orthorhombic Nb2 Si4 Ti1 Zr1 (space group #47), superlattice, 1/1 stacking / GGA-PBEsol / D(E) averaged from about 0.4 eV below to about 0.4 eV above EF 0.507 states/eV per atom
tetragonal tungsten silicide / LAK (remark: doubtful: it includes the strain energy of another functional's geometry) / E_f -0.22 eV atom⁻¹ [experiment: formation enthalpy -91.8 kJ/mol]
tetragonal Hf1 O4 V1 (space group #119) / PBE+U / net spin moment 0.17 μ_B/atom
monoclinic Al2 Ga1 In1 O6 (space group #8), superlattice, 1/1 stacking / optB86b-vdW / me* 0.31 m0
Th2SiGeTe2 (space group P4/nmm), 2 + 2 superlattice / SevenNet-0 (machine-learned potential) / mean atomic volume 27.1 Å3/atom
trigonal Co1 O1 Te1 Zn1 (space group #156) / GGA-PBE / D(E) averaged from about 0.4 eV below to about 0.4 eV above EF 0.688 states/eV per atom / spin polarisation of the electronic states near the Fermi level -75.86 % / maximum site-projected spin moment 2.056 μB
tantalum(IV) sulfide, free-standing 2D crystal, 180°-twisted bilayer with S in the hollow position / LDA / D(E) averaged from about 0.2 eV below to about 0.2 eV above EF 0.744 states/eV per atom
LaYO3 (space group P3m1), 1 + 1 superlattice / HSE06@PBE / calculated bandgap energy 5.86 eV
trigonal S1 Se1 Ti1 W1 (space group #156) / PET-OMAD-S (machine-learned potential) / elastic tensor component C44 156.4 GPa / highest Gamma-point phonon wavenumber of the calculated cell 363.5 cm^-1
HfSnGeSiO8 (space group I-4), 1 + 1 superlattice / AM05 / me* 0.35 m0
CuPt-ordered Ga2PAs / GGA-PBE / E_f -0.40 eV atom⁻¹
tetragonal Ge1 Hf2 O8 Si1 (space group #82) / GGA-PBEsol / me* 1.20 m0